Computed values

vdW-DF2 predicts that WTi3Se8 in P-6m2 has a density of states within about 0.4 eV of the Fermi level of 0.506 states/eV per atom.